Formula  Symmetry  System  Functional  Remark  Result
NbVO5  C2/m  -  PBEsol  doubtful  hole mass (harmonic mean over directions) 2.894 m_e
r-boron nitride  R3m  freestanding sheet, 2-layer  non-SCC DFTB+LJ (tight binding)  -  hole mass (harmonic mean over directions) 0.652 m_e
Ba4Se3S  Pm-3m  -  PBE  -  hole mass (harmonic mean over directions) 0.513 m_e; shear modulus (Hill average) 21.91 GPa; Young's modulus (Hill average) 54.95 GPa; highest zone-centre vibration of the computed cell 128.1 cm⁻¹; energy of mixing from BaS and BaSe in the Fm-3m structure 9.043 meV/atom; Poisson's ratio (Hill average) 0.254
SiGeCOS  Cc  -  LDA  doubtful  hole mass (harmonic mean over directions) 2.386 m_e
ordered ZrGe0.5Si0.5O4  I-4  -  PBEsol  doubtful  hole mass (harmonic mean over directions) 1.488 m_e
ordered In0.5Ga0.5AlO3  Cm  -  r2SCAN+D3(BJ)  -  hole mass (harmonic mean over directions) 3.175 m_e
MoTe4Br  P-1  sheet, 1 layer  PBE+D3(BJ)  doubtful  hole mass (harmonic mean over directions) 0.550 m_e
Ga4NAs3  I-42m  -  r²SCAN  doubtful: the gap is so narrow that the bands may be inverted  hole mass (harmonic mean over directions) 0.079 m_e